Simulation summary

## low-density non-crystalline InGaZnO₄ (mass density 5.24 g/cm³), O atom (bonded to 2 In and 1 Ga; to 2 In, 1 Ga and 1 Zn without the defect; 3.73 Å from the defect) at interstitial H (charge +1; as a hydroxyl; nearest metals In at 2.8 Å, Zn at 2.9 Å, In at 3.0 Å, Zn at 3.0 Å and In at 3.1 Å)
r2SCAN meta-GGA results
remark: not checked against measurements; a learned potential made the glass; includes a lasting rearrangement of the glass; without the cell's charged background, about 0.2 eV higher per unit of positive charge; with the core hole its sign may differ
ΔE_B(O 1s, initial state) with respect to the pristine-film O average: -0.32 eV
initial-state ΔBE(O 1s) vs. the same atom without the defect: -0.10 eV